DFT results

BaAu<sub>4</sub>Bi<sub>2</sub> (space group R-3m, #166), (0001) plane strained biaxially by +1% | DFT (PBE) | cell length a 4.980 Å | unit-cell parameter c 27.70 Å | crystallographic density D<sub>x</sub> 11.25 g/cc | avg. NN distance r<sub>NN</sub> 2.989 Å | minimum distance from Bi to its nearest neighbors 2.874 Å | longest Bi bond length in the first coordination shell 3.029 Å
SnSb2S2Te2 (space group I-4m2) | DFT (PBE) | V/N 28.8 Å³/atom
PtAu (space group P-6m2, #187), -1% [0001] uniaxial strain | DFT (PBEsol) | V/N 15.9 Å³/atom
KNaTa2O6 (space group P4/mmm), -2.4% biaxial strain in the (110) plane | SevenNet-0 (machine-learned potential) | strain energy E<sub>s</sub> 17.41 meV per atom | average in-plane stress (σ<sub>xx</sub> + σ<sub>yy</sub>)/2 (tensile > 0) -9.364 GPa